First-principles data

PBE gives WMoSi4 (C2/m) a volume of 13.7 Å³ per atom.
PBEsol predicts that InGa2AlO6 (R3) (-3% uniaxial strain along [0001]) has a volume of 9.9 Å³ per atom.